Simulation summary

compound	space group	case	functional	remark	result
MoReO6	P2/m	-	DFT (PBE)	-	density of states within about 0.4 eV of the Fermi energy 0.221 states/eV per atom
CrW2O9	P-3m1	-	DFT (PBEsol)	doubtful	density of states within about 0.4 eV of the Fermi energy 0.387 states/eV per atom
Ti3Nb2Al3	P63/mcm	+0.75% biaxial strain in the (10-10) plane	DFT (PBEsol)	-	density of states within about 0.4 eV of the Fermi energy 0.882 states/eV per atom; strain energy Es 0.442 meV per atom; mean in-plane normal stress in the tension-positive convention 1.098 GPa
TaVS5	Pmm2	at 3 GPa	DFT-LDA	-	density of states within about 0.4 eV of the Fermi energy 0.601 states/eV per atom; near-EF spin polarization 1.80 %; max. atomic spin moment ms 0.140 μB
WSiC2	Pm	-	DFT (PBE)	-	density of states within about 0.4 eV of the Fermi energy 0.319 states/eV per atom
CrZr10Sb5	I422	under uniaxial strain of +2% in the [110] direction	DFT (PBE)	-	density of states within about 0.4 eV of the Fermi energy 0.840 states/eV per atom
CuAl5	R-3c	on the lattice of MoAl5	DFT-LDA	-	density of states within about 0.4 eV of the Fermi energy 0.409 states/eV per atom
PtSSe	P-3m1	P-3m1 order with 12% unlike pairs	r²SCAN+D3(BJ)	doubtful	density of states within about 0.4 eV of the Fermi energy 0.165 states/eV per atom